First-principles data

Task: estimate the r2SCAN meta-GGA result for an As dangling bond (backed by two Ga and one In) near the interface of Al2O3 on In0.5Ga0.5As(110) (1.0 Å into the In0.5Ga0.5As from interface 1, the upper (110) face of In0.5Ga0.5As against Al2O3, total charge +1, reaction: As-H → bare As + H in a nearby bond) (remark: one path at one site in one model; the bonds that change differ from those named; more than one step, with one saddle converged; not checked against measurements).
Answer: saddle-point energy vs. neutral passivated site plus a hole at E<sub>V</sub> of In<sub>0.5</sub>Ga<sub>0.5</sub>As 1.28 eV